First-principles data

According to HSE06, N on Si's site near the interface of SiO2 on Si0.75Ge0.25(001) strained to Si (3.8 Å into the Si0.75Ge0.25 from interface 1) (remark: one site in one model; this method missed its lab check) has a transition level above valence band of Si0.75Ge0.25 (0/-1) of 0.43 eV.